Calculated properties

When LaPdAu4 (F-43m) is calculated with DFT (r2SCAN), the ⟨V_Bader⟩(La) is 20.0 Å³, the ⟨V_Bader⟩(Pd) is 21.1 Å³ and the ⟨V_Bader⟩(Au) is 19.7 Å³.
We ran r²SCAN+rVV10 on MnRb2S8Zr3 (No. 160) and found that its ⟨V_Bader⟩(Rb) is 29.4 Å³, its ⟨V_Bader⟩(Mn) is 11.5 Å³, its ⟨V_Bader⟩(Zr) is 12.3 Å³ and its ⟨V_Bader⟩(S) is 31.1 Å³.
When Ga4Ta11 (No. 10) is calculated with DFT (r2SCAN), the ⟨V_Bader⟩(Ta) is 17.3 Å³ and the ⟨V_Bader⟩(Ga) is 16.7 Å³.
When SrIn4Ge2 (Cmmm) is calculated with DFT (r2SCAN), the ⟨V_Bader⟩(Sr) is 21.0 Å³, the ⟨V_Bader⟩(In) is 26.2 Å³ and the ⟨V_Bader⟩(Ge) is 28.8 Å³.